Relaxed structures from a DFT study of Te on Sb's site at the Sb core of the 30° Shockley partial in AlSb (F-43m)

They can include metastable forms and reference structures, such as a clean host or a free molecule. Learned potentials proposed many of the starting structures, and made any amorphous part.

The defect in the dipole's cell (Al288Sb287Te, charge +1), relaxed in r2SCAN:
576
Lattice="23.3494 -21.4254 1.0394 22.1577 21.4254 -0.9375 0 0 17.4789" pbc="T T T"
Sb 13.611 10.251 -0.399
Al 16.155 11.132 -0.262
Al 31.292 11.133 -0.33
Sb 18.731 6.684 -0.211
Sb 26.309 6.666 -0.179
Al 28.824 7.549 -0.238
Al 21.262 7.562 -0.176
Sb 21.229 10.237 -0.19
Sb 28.788 10.223 -0.242
Al 23.755 11.118 -0.186
Sb 16.182 13.813 -0.234
Al 18.721 14.697 -0.156
Al 26.271 14.673 -0.181
Al 18.805 4.013 -0.139
Al 26.386 3.993 -0.118
Sb 23.751 13.797 -0.147
Sb 18.788 17.374 -0.063
Sb 26.27 17.363 -0.097
Al 24.001 0.432 0.04
Al 16.573 0.459 0.048
Al 21.324 18.281 -0.037
Sb 14.111 -0.488 0.14
Al 14.15 -3.171 0.3
Al 29.271 -3.118 0.253
Sb 31.912 -7.559 0.422
Sb 34.464 -3.908 0.416
Al 11.688 -6.878 0.5
Al 34.444 -6.611 0.524
Sb 11.719 -4.244 0.509
Sb 9.136 -7.633 0.641
Al 6.633 -3.265 0.76
Al 37.025 -3.064 0.911
Te 6.709 -0.468 0.933
Al 4.192 0.509 1.041
Sb 44.901 -0.464 1.166
Al 42.398 0.449 1.232
Sb 4.615 3.145 1.316
Sb 37.195 -0.404 1.367
Al 7.176 4.026 1.397
Sb 7.238 6.699 1.495
Al 37.578 4.079 1.616
Sb 37.618 6.741 1.656
Al 9.793 7.554 1.703
Sb 12.444 3.08 1.829
Sb 35.072 3.258 1.809
Al 32.585 7.616 1.804
Sb 32.566 10.278 1.831
Al 12.345 11.175 1.762
Sb 14.912 6.686 1.869
Sb 30.093 6.676 1.938
Sb 17.43 10.247 1.936
Sb 10.44 -0.679 1.989
Al 14.978 4.011 1.954
Al 30.159 3.999 2.004
Sb 22.526 6.67 2.017
Al 17.451 7.57 1.96
Al 25.048 7.552 2.007
Sb 25.011 10.227 1.996
Al 19.964 11.128 1.993
Al 27.529 11.107 1.951
Sb 19.976 13.805 2.032
Sb 27.518 13.783 1.988
Sb 32.742 -0.452 2.12
Sb 20.077 3.114 2.069
Sb 27.653 3.105 2.07
Al 22.601 3.997 2.082
Al 22.503 14.692 2.051
Sb 22.552 17.371 2.142
Al 25.071 18.272 2.131
Sb 25.302 -0.46 2.219
Al 20.239 0.446 2.243
Al 27.814 0.433 2.181
Sb 17.729 -0.45 2.292
Al 12.827 0.46 2.26
Sb 20.4 -18.297 2.395
Al 22.915 -17.387 2.358
Sb 22.989 -14.713 2.441
Al 22.99 -6.688 2.449
Sb 22.929 -4.015 2.375
Al 17.881 -3.123 2.404
Al 25.451 -3.13 2.381
Al 17.969 -13.805 2.506
Al 25.514 -13.82 2.452
Sb 17.975 -11.135 2.533
Sb 25.545 -11.145 2.482
Al 28.077 -10.258 2.53
Al 20.491 -10.248 2.484
Sb 20.47 -7.575 2.466
Sb 28.072 -7.582 2.5
Al 15.422 -6.71 2.55
Sb 15.379 -4.033 2.5
Sb 30.565 -4.01 2.48
Al 33.091 -3.076 2.533
Al 30.605 -6.687 2.582
Al 10.411 -3.296 2.621
Al 35.056 0.719 2.619
Sb 33.166 -11.177 2.69
Al 12.935 -10.294 2.675
Sb 12.922 -7.629 2.712
Sb 35.716 -7.554 2.741
Al 7.869 -6.766 2.838
Sb 7.891 -4.086 2.917
Al 38.265 -6.699 2.981
Sb 38.324 -4.021 3.07
Al 8.233 0.48 3.079
Al 40.885 -3.142 3.17
Sb 3.093 -0.469 3.245
Al 0.588 0.462 3.295
Sb 41.153 -0.473 3.398
Al 38.654 0.401 3.503
Sb 8.504 3.109 3.567
Sb 38.802 3.102 3.751
Sb 11.077 6.625 3.92
Al 36.365 7.608 3.861
Al 11.098 3.925 3.951
Al 33.868 4.178 4.005
Sb 33.827 6.817 3.996
Al 13.616 7.559 4.031
Sb 13.612 10.253 3.972
Al 31.306 11.136 4.034
Al 28.832 7.563 4.127
Sb 28.795 10.237 4.125
Al 16.153 11.139 4.11
Sb 16.173 13.822 4.141
Sb 16.258 3.114 4.18
Sb 31.425 3.105 4.176
Al 18.796 4.002 4.235
Al 26.387 3.994 4.248
Sb 18.725 6.676 4.16
Sb 26.318 6.669 4.188
Al 21.257 7.558 4.195
Sb 21.229 10.234 4.179
Al 23.755 11.12 4.185
Sb 23.762 13.799 4.223
Al 18.712 14.699 4.22
Al 26.282 14.686 4.192
Al 31.52 0.409 4.33
Sb 23.875 3.106 4.275
Sb 18.77 17.376 4.319
Sb 26.335 17.369 4.276
Al 21.303 18.281 4.342
Sb 21.535 -0.455 4.416
Sb 29.02 -0.462 4.412
Al 24.041 0.436 4.396
Al 16.41 0.451 4.444
Sb 24.164 -18.289 4.537
Al 19.143 -17.398 4.597
Al 26.695 -17.384 4.557
Sb 26.779 -14.71 4.637
Al 21.727 -13.821 4.634
Sb 24.258 -7.58 4.643
Sb 19.15 -4.019 4.585
Sb 26.73 -4.024 4.589
Al 21.662 -3.125 4.551
Al 29.256 -3.123 4.631
Sb 13.877 -0.469 4.564
Sb 19.211 -14.719 4.673
Al 29.316 -13.819 4.712
Sb 21.748 -11.144 4.666
Sb 29.359 -11.139 4.728
Al 16.718 -10.256 4.73
Al 24.272 -10.255 4.663
Sb 16.697 -7.586 4.72
Al 19.209 -6.691 4.653
Al 26.787 -6.697 4.671
Al 14.103 -3.14 4.673
Sb 14.213 -11.161 4.828
Al 31.9 -10.248 4.85
Sb 31.916 -7.555 4.791
Sb 34.484 -3.906 4.781
Al 11.627 -6.701 4.877
Al 34.451 -6.61 4.89
Sb 11.593 -4 4.897
Sb 9.128 -7.616 5.01
Al 6.697 -3.164 5.148
Sb 6.965 -0.478 5.247
Al 35.116 0.718 5.234
Al 37.066 -3.097 5.259
Al 4.439 0.472 5.387
Sb 44.828 -0.462 5.558
Al 42.325 0.451 5.636
Sb 37.432 -0.472 5.715
Sb 4.638 3.137 5.684
Al 7.19 4.017 5.758
Sb 7.25 6.694 5.854
Al 37.605 4.082 5.955
Sb 37.627 6.743 6.025
Sb 35.116 3.235 6.133
Al 9.797 7.557 6.069
Al 12.345 11.18 6.131
Sb 12.405 3.052 6.224
Sb 14.901 6.668 6.244
Al 32.577 7.627 6.206
Sb 32.563 10.288 6.213
Al 14.953 3.986 6.333
Al 30.148 4.005 6.341
Sb 30.087 6.682 6.307
Al 17.442 7.561 6.33
Sb 17.427 10.239 6.303
Al 27.528 11.103 6.323
Sb 20.083 3.114 6.436
Sb 27.644 3.106 6.44
Al 22.605 3.997 6.45
Sb 22.529 6.67 6.385
Al 25.05 7.55 6.373
Sb 25.01 10.224 6.365
Al 19.962 11.123 6.361
Sb 19.979 13.8 6.397
Sb 27.513 13.775 6.364
Al 22.505 14.694 6.415
Sb 32.961 -0.392 6.472
Sb 22.564 17.372 6.5
Al 25.084 18.284 6.476
Sb 17.76 -0.456 6.593
Sb 25.27 -0.464 6.611
Al 20.262 0.446 6.576
Al 27.77 0.433 6.582
Al 22.904 -17.386 6.733
Sb 20.384 -18.296 6.769
Sb 22.984 -14.712 6.811
Al 25.51 -13.814 6.823
Sb 20.467 -7.574 6.842
Al 22.988 -6.69 6.823
Sb 15.379 -4.038 6.84
Sb 22.924 -4.017 6.752
Sb 30.59 -3.988 6.844
Al 17.881 -3.127 6.758
Al 25.446 -3.132 6.755
Al 12.67 0.433 6.808
Al 17.976 -13.802 6.873
Sb 17.977 -11.132 6.908
Sb 25.547 -11.138 6.85
Al 20.492 -10.247 6.857
Al 28.08 -10.25 6.903
Sb 28.082 -7.571 6.87
Al 15.426 -6.713 6.904
Al 30.618 -6.67 6.949
Al 33.122 -3.041 6.889
Al 12.933 -10.295 7.01
Sb 12.924 -7.632 7.005
Sb 33.168 -11.174 7.058
Sb 35.712 -7.55 7.114
Al 7.864 -6.772 7.221
Al 10.374 -3.28 7.197
Sb 7.865 -4.109 7.315
Al 38.259 -6.693 7.362
Sb 38.306 -4.013 7.468
Sb 3.125 -0.455 7.532
Al 40.864 -3.132 7.553
Al 0.624 0.463 7.616
Al 8.013 0.495 7.566
Sb 10.374 -0.662 7.811
Sb 41.061 -0.455 7.819
Al 38.553 0.476 7.963
Sb 8.467 3.121 7.957
Sb 38.786 3.15 8.135
Al 36.361 7.615 8.227
Al 11.062 3.937 8.328
Al 33.867 4.056 8.348
Sb 11.068 6.633 8.292
Sb 13.613 10.254 8.341
Sb 33.851 6.729 8.353
Al 13.609 7.562 8.4
Al 31.291 11.135 8.409
Sb 16.279 3.115 8.546
Sb 31.391 3.133 8.534
Sb 18.731 6.685 8.529
Al 28.824 7.549 8.501
Sb 21.229 10.236 8.549
Sb 28.788 10.222 8.497
Al 16.156 11.134 8.478
Sb 16.182 13.815 8.506
Al 31.607 0.471 8.616
Sb 23.871 3.103 8.648
Al 18.805 4.013 8.601
Al 26.385 3.993 8.621
Sb 26.309 6.665 8.561
Al 21.262 7.562 8.564
Al 23.753 11.119 8.554
Sb 23.752 13.795 8.593
Al 18.721 14.699 8.583
Al 26.268 14.683 8.559
Sb 26.297 17.361 8.643
Sb 29.099 -0.452 8.745
Sb 18.789 17.375 8.676
Al 21.324 18.283 8.702
Sb 21.488 -0.454 8.798
Al 24.001 0.432 8.779
Al 16.577 0.459 8.787
Sb 24.172 -18.288 8.898
Al 26.704 -17.38 8.912
Al 21.647 -3.125 8.923
Sb 14.121 -0.487 8.876
Al 19.143 -17.392 8.975
Sb 19.211 -14.714 9.046
Sb 26.783 -14.706 9
Al 21.728 -13.819 9.006
Sb 21.753 -11.143 9.036
Al 24.276 -10.252 9.034
Sb 24.265 -7.577 9.011
Al 19.195 -6.689 9.024
Al 26.794 -6.69 9.039
Sb 19.132 -4.014 8.957
Sb 26.742 -4.015 8.956
Al 14.143 -3.169 9.039
Al 29.271 -3.117 8.993
Al 29.324 -13.828 9.075
Sb 29.36 -11.145 9.096
Al 16.706 -10.255 9.1
Sb 16.679 -7.582 9.092
Sb 14.189 -11.139 9.197
Al 31.899 -10.251 9.218
Sb 31.912 -7.557 9.162
Al 11.684 -6.872 9.239
Sb 11.713 -4.24 9.248
Sb 34.465 -3.907 9.156
Al 34.445 -6.61 9.264
Sb 9.134 -7.633 9.38
Al 6.638 -3.15 9.51
Al 37.026 -3.063 9.65
Sb 6.696 -0.456 9.672
Al 4.248 0.493 9.783
Sb 44.9 -0.462 9.904
Al 42.399 0.449 9.971
Sb 37.199 -0.404 10.107
Sb 4.607 3.147 10.059
Al 7.173 4.02 10.133
Sb 7.239 6.696 10.235
Al 37.578 4.079 10.355
Sb 37.618 6.741 10.395
Al 9.79 7.556 10.442
Sb 35.072 3.258 10.548
Al 32.584 7.616 10.544
Al 12.345 11.177 10.501
Sb 12.443 3.078 10.566
Sb 14.913 6.686 10.608
Sb 32.566 10.278 10.57
Sb 10.442 -0.669 10.737
Al 14.973 4.011 10.692
Al 30.159 3.999 10.744
Sb 30.093 6.676 10.678
Al 17.451 7.571 10.7
Al 25.047 7.552 10.746
Sb 17.43 10.248 10.676
Sb 25.011 10.226 10.735
Al 19.964 11.129 10.732
Al 27.529 11.107 10.69
Sb 27.519 13.78 10.724
Sb 20.076 3.114 10.808
Sb 27.653 3.105 10.809
Al 22.6 3.997 10.821
Sb 22.526 6.669 10.757
Sb 19.976 13.806 10.771
Al 22.502 14.695 10.787
Sb 32.743 -0.452 10.859
Al 27.813 0.433 10.92
Sb 22.555 17.372 10.88
Al 25.075 18.28 10.85
Sb 17.731 -0.45 11.031
Sb 25.302 -0.461 10.959
Al 20.24 0.446 10.983
Al 12.826 0.453 10.991
Sb 20.399 -18.296 11.134
Al 22.914 -17.386 11.096
Sb 22.929 -4.016 11.114
Al 17.88 -3.123 11.143
Al 25.451 -3.13 11.12
Sb 22.989 -14.712 11.18
Al 17.97 -13.805 11.245
Al 25.514 -13.818 11.19
Sb 25.545 -11.143 11.221
Al 20.492 -10.248 11.223
Sb 20.47 -7.575 11.205
Sb 28.072 -7.581 11.24
Al 22.99 -6.689 11.188
Sb 15.378 -4.032 11.238
Sb 30.565 -4.01 11.22
Sb 17.975 -11.134 11.272
Al 28.077 -10.258 11.27
Al 15.421 -6.708 11.29
Al 30.605 -6.686 11.321
Al 33.092 -3.075 11.272
Sb 33.166 -11.175 11.43
Al 12.934 -10.293 11.414
Sb 12.921 -7.628 11.449
Al 10.4 -3.284 11.356
Al 35.058 0.719 11.358
Sb 35.716 -7.552 11.481
Al 7.869 -6.762 11.578
Sb 7.886 -4.095 11.639
Al 38.266 -6.698 11.72
Al 8.171 0.466 11.735
Sb 38.325 -4.02 11.81
Al 40.886 -3.141 11.909
Sb 3.076 -0.462 11.971
Al 0.583 0.462 12.038
Sb 41.157 -0.473 12.14
Al 38.657 0.401 12.244
Sb 8.503 3.088 12.3
Sb 38.803 3.102 12.49
Al 36.365 7.608 12.6
Al 11.081 3.921 12.68
Al 33.868 4.177 12.744
Sb 11.076 6.621 12.656
Sb 33.827 6.817 12.735
Sb 13.612 10.252 12.711
Al 13.613 7.559 12.769
Al 16.153 11.139 12.849
Al 31.306 11.133 12.776
Sb 16.256 3.114 12.918
Sb 31.426 3.105 12.915
Sb 18.724 6.676 12.9
Sb 26.318 6.669 12.928
Al 21.256 7.558 12.935
Al 28.832 7.562 12.867
Sb 21.229 10.234 12.918
Sb 28.795 10.236 12.864
Al 23.754 11.12 12.923
Sb 16.173 13.822 12.88
Al 26.282 14.685 12.923
Sb 23.875 3.106 13.014
Al 18.794 4.002 12.975
Al 26.387 3.994 12.988
Sb 23.762 13.799 12.959
Al 18.712 14.7 12.958
Sb 26.335 17.369 13.002
Al 24.041 0.436 13.136
Al 31.521 0.409 13.069
Sb 18.77 17.376 13.059
Al 21.303 18.281 13.076
Sb 21.535 -0.455 13.157
Sb 29.02 -0.462 13.151
Al 16.412 0.452 13.184
Sb 24.161 -18.287 13.275
Al 19.143 -17.398 13.336
Al 26.692 -17.376 13.284
Sb 19.151 -4.019 13.324
Sb 26.73 -4.024 13.328
Al 21.662 -3.126 13.291
Sb 13.88 -0.47 13.3
Sb 19.212 -14.719 13.413
Sb 26.778 -14.704 13.379
Al 21.727 -13.821 13.373
Al 29.318 -13.82 13.448
Sb 21.748 -11.144 13.405
Al 24.272 -10.255 13.403
Sb 24.258 -7.58 13.382
Al 19.209 -6.692 13.392
Al 26.787 -6.697 13.411
Al 14.104 -3.14 13.413
Al 29.256 -3.123 13.37
Sb 29.359 -11.139 13.469
Al 16.719 -10.256 13.469
Sb 16.697 -7.586 13.458
Sb 31.917 -7.555 13.531
Sb 34.484 -3.905 13.52
Sb 14.213 -11.161 13.566
Al 31.9 -10.248 13.589
Al 11.627 -6.703 13.616
Al 34.451 -6.61 13.63
Sb 11.595 -4.002 13.626
Sb 9.129 -7.62 13.748
Al 6.696 -3.164 13.86
Al 37.066 -3.097 13.999
Sb 6.955 -0.478 13.974
Al 35.117 0.718 13.973
Al 4.434 0.472 14.101
Sb 44.829 -0.462 14.304
Al 42.326 0.451 14.381
Sb 4.633 3.136 14.412
Sb 37.433 -0.472 14.455
Al 7.187 4.01 14.472
Sb 7.25 6.688 14.592
Al 37.605 4.081 14.695
Sb 37.627 6.743 14.764
Al 9.797 7.554 14.802
Sb 35.116 3.235 14.873
Al 32.578 7.625 14.947
Al 12.345 11.178 14.87
Sb 12.399 3.054 14.957
Sb 14.899 6.667 14.982
Sb 30.087 6.681 15.047
Sb 17.426 10.238 15.042
Sb 32.564 10.286 14.953
Al 14.952 3.985 15.071
Al 30.148 4.004 15.081
Sb 22.528 6.67 15.124
Al 17.441 7.56 15.069
Al 25.05 7.55 15.112
Sb 25.01 10.224 15.103
Al 19.962 11.122 15.1
Al 27.528 11.101 15.061
Sb 19.979 13.8 15.136
Sb 27.511 13.775 15.099
Sb 32.962 -0.392 15.212
Sb 20.083 3.114 15.175
Sb 27.644 3.106 15.179
Al 22.605 3.997 15.189
Al 22.506 14.692 15.151
Sb 22.56 17.371 15.238
Al 25.079 18.277 15.195
Sb 17.758 -0.456 15.334
Al 20.261 0.446 15.317
Al 27.771 0.433 15.322
Sb 25.27 -0.464 15.351
Sb 20.384 -18.295 15.51
Al 22.903 -17.386 15.469
Sb 22.925 -4.018 15.491
Al 17.883 -3.127 15.498
Al 25.446 -3.132 15.494
Al 12.679 0.441 15.539
Sb 22.984 -14.711 15.552
Al 17.976 -13.802 15.612
Al 25.509 -13.813 15.562
Sb 17.977 -11.132 15.647
Sb 25.546 -11.138 15.592
Al 20.493 -10.247 15.596
Al 28.08 -10.25 15.642
Sb 20.468 -7.575 15.581
Sb 28.082 -7.571 15.609
Al 15.428 -6.714 15.644
Al 22.988 -6.69 15.562
Sb 15.382 -4.039 15.579
Sb 30.59 -3.988 15.584
Al 33.122 -3.041 15.629
Al 12.934 -10.297 15.75
Sb 12.925 -7.633 15.744
Al 30.617 -6.67 15.689
Sb 33.168 -11.177 15.797
Sb 35.711 -7.552 15.854
Al 10.388 -3.296 15.93
Al 7.864 -6.784 15.958
Sb 7.871 -4.109 16.028
Al 38.258 -6.694 16.102
Sb 38.305 -4.014 16.208
Al 8.049 0.508 16.235
Al 40.864 -3.132 16.292
Sb 3.137 -0.461 16.259
Al 0.627 0.463 16.362
Sb 10.38 -0.678 16.55
Sb 41.059 -0.456 16.561
Al 38.552 0.476 16.704
Sb 8.455 3.12 16.695
Sb 38.785 3.149 16.875
Sb 11.063 6.627 17.029
Al 36.361 7.614 16.967
Al 11.066 3.93 17.069
Al 33.867 4.055 17.087
Sb 33.852 6.728 17.093
Al 13.607 7.558 17.139
Sb 16.278 3.115 17.285
Sb 31.391 3.133 17.273
Al 31.607 0.47 17.355
Sb 23.871 3.103 17.387
Sb 21.489 -0.454 17.538
Sb 29.099 -0.452 17.485
Sb 24.173 -18.288 17.637
Al 26.704 -17.383 17.639
Al 19.143 -17.392 17.715
Sb 26.783 -14.71 17.741
Al 21.727 -13.819 17.746
Sb 19.133 -4.015 17.696
Sb 26.742 -4.015 17.695
Al 21.648 -3.124 17.662
Sb 19.21 -14.714 17.786
Al 29.323 -13.831 17.809
Sb 21.752 -11.143 17.776
Sb 29.36 -11.148 17.835
Al 16.707 -10.256 17.84
Al 24.275 -10.252 17.774
Sb 16.681 -7.583 17.832
Sb 24.265 -7.577 17.751
Al 19.196 -6.689 17.764
Al 26.793 -6.69 17.778
Sb 14.19 -11.14 17.936
Al 31.899 -10.253 17.957
